First-principles data

Cl2 Ge1 Na2 Se1 (#31) / r2SCAN+rVV10 / DOS effective mass of electrons m$_{de}$: 1.24 mₑ / electron effective mass in the lightest direction: 0.14 mₑ / energy of the next band above the CBM at the same k-point, relative to the CBM: 0.68 eV / hole DOS mass: 0.69 mₑ / minimum eigenvalue of the hole effective-mass tensor: 0.12 mₑ / energy separation between the highest and second-highest valence bands at the VBM k-point: 1.21 eV
Ga1 P1 S2 Zn2 (#44) / r2SCAN+rVV10 / DOS effective mass of electrons m$_{de}$: 0.18 mₑ / electron effective mass in the lightest direction: 0.17 mₑ / electron effective mass in the heaviest direction: 0.20 mₑ / energy of the next band above the CBM at the same k-point, relative to the CBM: 1.05 eV / hole DOS mass: 1.01 mₑ / minimum eigenvalue of the hole effective-mass tensor: 0.27 mₑ